Crystal	Space group	Case	Method	Remark	Result
Sr2NiO2Br2	I4/mmm	spins alternating (101) planes	HSE06+D3(BJ)	-	magnetic moment 0.00 Bohr magnetons per atom
Mn3GeSn2	P6/mmm	spins alternating (0001) planes	PBEsol	-	average DOS within approximately ±0.4 eV of the Fermi level 0.934 states/eV per atom; largest single-site spin moment (m_max) 2.124 μB; energy relative to the FM-initialized state 14.64 meV per Mn atom
beta-cristobalite silicon(IV) oxide	I-42d	+6.75% shear strain between [100] and [001]	HSE06	-	average nearest-neighbor distance 1.609 Å; shortest Si–neighbor distance in the first coordination shell 1.607 Å; distance from silicon to the furthest atom in its first coordination sphere 1.613 Å
AgS2TaO7	Cmcm	-	MACE-MPA-0+D3(BJ) (machine-learned potential)	-	ΔHf -1.70 eV per atom
Al6Si5	R-3c	+2% uniaxial strain along [0001], other dimensions held	PBEsol	-	calculated band-gap energy 0.41 eV
NiSn2P3	Cm	-	OFR2	doubtful: it includes the strain energy of another functional's geometry	ΔHf -0.13 eV per atom
LaYAl2O6	Imm2	at 9 GPa	rev-vdW-DF2	doubtful	hole effective mass mh* harmonically averaged over directions 1.031 m₀
Ir3Rh3Pt2Al8	C2/m	-	LDA+SOC	-	average DOS within approximately ±0.4 eV of the Fermi level 0.284 states/eV per atom